PET-OMat-S (machine-learned potential) predicts that a two-dimensional (2D) nanosheet of Hf2TiSe6 (in-plane uniaxial ε = -2%, ⊥ shortest lattice translation) has a total energy per atom referenced to zero strain of 3.076 meV atom⁻¹ and a 2D uniaxial stress σ (positive in tension) of -1.274 N/m.

PBE+D3(BJ) gives tin(II) oxide (Pmn21, orthorhombic) ((010) biaxial strain, ε = +1%) a total energy per atom referenced to zero strain of 0.551 meV atom⁻¹ and a half-trace of the in-plane stress tensor (compression negative) of 0.683 GPa.